First-principles data

zinc-blende CdS (F-43m), Ru on Cd's site; r2SCAN with HSE06 band edges (remark: such peaks were too low in GaN); emission peak if radiative (electron capture at charge +2) 0.98 eV
α-Al2O3 (R-3c), interstitial H; r2SCAN with HSE06 band edges (remark: such peaks were too low in GaN); emission peak if radiative (hole capture at charge -1) 2.83 eV
4H-SiC, interstitial Ru (Ruᵢ); r2SCAN with HSE06 band edges (remark: a lower state may be missing; a charge may not be stable; such peaks were too low in GaN); emission peak if radiative (hole capture at charge +1) 1.92 eV
rutile TiO2 (P42/mnm), N on O's site; r2SCAN with HSE06 band edges (remark: such peaks were too low in GaN; this method missed its lab check on levels); emission peak if radiative (electron capture at charge 0) 1.05 eV
GaAl7N8 (Cm), W on Ga's site, an ordered alloy; r2SCAN with HSE06 band edges (remark: such peaks were too low in GaN); emission peak if radiative (electron capture at charge +2) 2.29 eV
cubic C (Fd3̄m, #227), Ag substitutional (AgC); r2SCAN with HSE06 band edges (remark: such peaks were too low in GaN); emission peak if radiative (hole capture at charge -1) 3.36 eV
wurtzite ZnO (P63mc), Cr on Zn's site; r2SCAN with HSE06 band edges (remark: such peaks were too low in GaN; this method missed its lab check on levels); emission peak if radiative (hole capture at charge +1) 0.82 eV
wurtzite BeO (P6₃mc, #186), interstitial Si (Siᵢ); r2SCAN with HSE06 band edges (remark: a lower state may be missing; an unsure finite-size correction; such peaks were too low in GaN); emission peak if radiative (electron capture at charge +4) 1.61 eV